tetragonal ZnSnAs2(110) on a rhombohedral Ba2BiSbO6(11-20) substrate by r²SCAN+rVV10 with HSE06 band edges (remark: this method missed its lab check) → barrier height for electrons going from Ba2BiSbO6 to ZnSnAs2 -0.63 eV
tetragonal BaAl2Te4(100) on a tetragonal Bi2O2Se(112) substrate by r²SCAN+rVV10 with HSE06 band edges → barrier height for electrons going from Bi2O2Se to BaAl2Te4 0.99 eV
tetragonal ZnSnP2(110)/cubic SiGe(110) by r²SCAN+rVV10 → potential energy step across the interfacial dipole layer -0.10 eV
Ba2OsN4 (#11) by r2SCAN meta-GGA → Os-site Vzz 4.22 ×10²¹ V/m², quadrupole asymmetry parameter for osmium 0.87, magnitude of e²qQ/h at the Os site 87.7 MHz, highest-frequency Os NQR line 49.0 MHz
RbPbPrBr6 (#163) by r²SCAN+rVV10 (remark: 4f levels left out) → computed Eg^SOC 3.63 eV, computed SOC-corrected minimum direct gap 3.63 eV
Ta4NiIr (#97) by r2SCAN meta-GGA → Ir-site Vzz -3.99 ×10²¹ V/m², quadrupole asymmetry parameter for iridium 0.00, magnitude of e²qQ/h at the Ir site 78.8 MHz, highest-frequency Ir NQR line 39.4 MHz
Rb2MgPaS4 (P2/m) by r²SCAN+rVV10 → shortest Mg–S distance 2.70 Å, shortest Pa–S distance 2.71 Å, shortest Rb–S distance 3.27 Å
LaPdAu2 (#59) by r2SCAN meta-GGA → Au-site Vzz -17.5 ×10²¹ V/m², quadrupole asymmetry parameter for gold 0.29, magnitude of e²qQ/h at the Au site 231 MHz, highest-frequency Au NQR line 117 MHz
chalcopyrite CdSnP2 (#122), Sn self-interstitial, in the growth limit that most favours this defect by r²SCAN+rVV10 with HSE06 band edges (remark: further charges may be stable) → formation energy at the VBM for charge state +4 1.51 eV, formation energy at the VBM for charge state +3 1.79 eV
AgTe3 (#139) by r²SCAN+rVV10 → hyperbolic bandwidth 0.40 eV
Sm5Rh4 (#62) by r2SCAN meta-GGA → energy above the hull (EAH) 0.0 meV atom⁻¹
HfFeP (#62) by r²SCAN + spin-orbit coupling → magneto-crystalline anisotropy energy density K_MCA 0.80 MJ/m³, E_MCA 0.21 meV per magnetic atom
RhIrBi6 (#12) by r²SCAN+rVV10 → Ir-site Vzz -0.76 ×10²¹ V/m², quadrupole asymmetry parameter for iridium 0.62, magnitude of e²qQ/h at the Ir site 14.9 MHz, highest-frequency Ir NQR line 7.94 MHz
Bi2HgNpO8 (Cmmm) by r2SCAN meta-GGA → Hg-site Vzz -46.3 ×10²¹ V/m², quadrupole asymmetry parameter for mercury 0.37
Ca5Al6O14 (Cmc21) by r2SCAN meta-GGA → powder SHG coefficient 0.08 pm/V, d_max for E(2ω) ∥ E(ω) 0.13 pm/V, Miller's ratio 0.011 pm/V
SrIrGaAl3 (#51), 193Ir Mössbauer spectroscopy by r2SCAN meta-GGA → quadrupole splitting ΔEQ of Ir 1.35 mm/s, Ir-site Vzz 8.40 ×10²¹ V/m², quadrupole asymmetry parameter for iridium 0.50
Fe4AuAl5 (#123), 197Au Mössbauer spectroscopy by r2SCAN meta-GGA → quadrupole splitting ΔEQ of Au -0.93 mm/s, Au-site Vzz -8.80 ×10²¹ V/m², quadrupole asymmetry parameter for gold 0.00
CsCrCl3 (#15) by r²SCAN + spin-orbit coupling → orbital moment μL of Cr for spins parallel to [1 0 −0.79] -0.023 μB, μ_orb of Cr (spins ∥ b) -0.013 μB
BaSrCa2Rh (#123) by r2SCAN meta-GGA → Rh-site Vzz 0.14 ×10²¹ V/m²
LiBaPuS3 (P21/m) by r²SCAN+rVV10 shifted to the HSE06 gap → computed absorption onset relative to the band gap 0.32 eV, threshold energy for direct absorption of 10 per micrometer 3.24 eV, direct absorption coefficient at 589 nm 3.4 per μm, limiting efficiency of a 0.5-micrometre-thick solar cell based on the direct absorption spectrum 19.3 %
Mn2IrSi (#119) by r²SCAN + spin-orbit coupling → magneto-crystalline anisotropy energy density K_MCA 3.70 MJ/m³, E_MCA 0.61 meV per magnetic atom
PbI2/In2Se3-up van der Waals heterostructure by r²SCAN+rVV10 with HSE06 band edges → barrier height for electrons going from In2Se3-up to PbI2 1.027 eV
CaY2Ni9 (R3m) by r²SCAN + spin-orbit coupling → magneto-crystalline anisotropy energy density K_MCA -0.028 MJ/m³, E_MCA -0.0037 meV per magnetic atom
C14H11ClF3N (#2) by r²SCAN+rVV10 shifted to the HSE06 gap → Abbe coefficient 7.8
hcp Dy by HSEsol → a 3.574 Å, lattice parameter c 5.701 Å [experiment: a = 3.59, c = 5.65 Å (hcp, 298 K)]
BiAuIn4Se8 (#160) by r²SCAN+rVV10 → magnitude of e²qQ/h at the Au site 105 MHz, highest-frequency Au NQR line 52.3 MHz
YCuW2O8 (#2) by GW (G0W0 from r²SCAN) → computed E_gap 2.52 eV
Cs2Hg2CrBr4 (#139) by r²SCAN+rVV10 → Hg-site Vzz -12.6 ×10²¹ V/m², quadrupole asymmetry parameter for mercury 0.00
As4Te3 (R-3m) by r²SCAN+rVV10 → Pugh ratio (K/G) 1.62
Cs6Cl5 (C2/m) by r²SCAN+rVV10 → conduction-band effective mass along a 1.1 m_e, conduction-band effective mass normal to the (001) plane 2.1 m_e, electron effective mass along b 2.6 m_e
SrRh2SnP (P4/nmm) by r2SCAN meta-GGA → shear modulus μ 39.7 GPa, Young modulus 107 GPa, Poisson's ratio σ 0.35, B 114 GPa, universal elastic anisotropy index 0.59
Sr8NiCu2 (#12) by r²SCAN+rVV10 → Sr 4d partial density of states at the Fermi level per eV per Sr atom 0.57, Ni 3d partial density of states at the Fermi level per eV per Ni atom 0.12, Cu 3d partial density of states at the Fermi level per eV per Cu atom 0.036